Simulation summary

SrPtAuIn (R3m) by AM05 => electronic density of states near the Fermi level (within about 0.2 eV) 0.430 states/eV per atom, avg. Fermi velocity v$_F$ 7.444 10⁵ m/s
In$_2$AlGaSe$_4$ (P1) by GGA-PBEsol => unit-cell edge length a 6.165 Å, b lattice parameter 6.279 Å, length of lattice vector c 6.842 Å, D$_{calc}$ 5.172 g/cm^3, ⟨d$_{NN}$⟩ 2.566 Å
ScGeSbTe$_4$ (R3m), under biaxial strain of -1.5% in the (0001) plane by rVV10 => lowest zone-center optical phonon frequency (negative if imaginary) 32.81 cm-1
In$_2$Al$_2$PAs$_3$ (P$\bar{4}$m2) by BEEF-vdW (remark: without LO-TO splitting) => highest Γ-point phonon frequency 358 cm-1
MgCd$_3$S$_2$Se$_2$ (R3m), +2% (0001) biaxial strain, out-of-plane dimension fixed by GGA-PBEsol => energy difference ΔE with respect to the unstrained lattice 8.452 meV per atom, average in-plane normal stress (+ tensile, − compressive) 3.165 GPa
K$_3$Ag$_3$BiP (R3m) by r²SCAN => ΔH$_f$ -0.36 eV per atom
Cu$_2$InGaSe$_4$ (I$\bar{4}$), under uniaxial strain of +2% in the [110] direction, other dimensions fixed by r2SCAN+D3(BJ)-ATM => calculated lowest direct bandgap 0.283 eV
TaMoGa (I4mm) by HSE12s+SOC => calculated electronic band gap 0.00 eV
ordered TiSi$_{0.5}$Sn$_{0.5}$ (I$\bar{4}$m2), lattice parameters set to Ti$_2$AlSn values by rSCAN => electronic density of states near the Fermi level (within about 0.2 eV) 0.822 states/eV per atom, avg. Fermi velocity v$_F$ 3.050 10⁵ m/s
Ca2HfZrO6 (C2/m) by optB88-vdW => harmonic mean of the directional hole effective masses 0.951 mₑ
Na2LiAg3C6 (R32) by r²SCAN => unit-cell edge length a 7.188 Å, length of lattice vector c 15.87 Å, D$_{calc}$ 3.147 g/cm^3, ⟨d$_{NN}$⟩ 1.749 Å, distance from sodium to the closest atom in its first coordination shell 2.577 Å, distance from sodium to the furthest atom in its first coordination sphere 2.586 Å
RaCd$_2$P$_2$ (P$\bar{3}$m1) by GGA-PBEsol => ΔH$_f$ -0.55 eV per atom